Computed values

formula	case	theory	remark	¹¹⁵In NQCC (C_Q) [MHz]
amorphous InGaZnO4 of low density (5.24 g/cm³)	In atom (bonded to 4 O; 2.98 Å from the defect) at an O vacancy (charge +2; the missing O was bonded to 1 In and 2 Ga; nearest metals Ga at 1.9 Å, Ga at 2.0 Å, In at 2.6 Å, In at 3.0 Å and Zn at 3.5 Å)	HSE06 on r2SCAN geometries	such values missed their lab check, which had only other elements; a learned potential made the glass	-172